Computed values

formula	symmetry	theory	mean atoms-in-molecules (AIM) basin volume for Cs [Å^3]	mean atoms-in-molecules (AIM) basin volume for Sn [Å^3]	mean atoms-in-molecules (AIM) basin volume for I [Å^3]
SnCsI4	Cmcm, No. 63	r2SCAN+rVV10	42.9	20.9	51.3